Simulation summary

compound	space group	system	method	remark	result
AsGaN$_2$	P3m1, trigonal	-	MACE-MPA-0 (machine-learned potential)	-	formation energy 0.15 eV per atom
beta-NiZn	Pm$\bar{3}$m, cubic	-2.4% uniaxial strain along [001]	DFT (PBE)	without LO-TO splitting	highest zone-center phonon frequency 239 cm⁻¹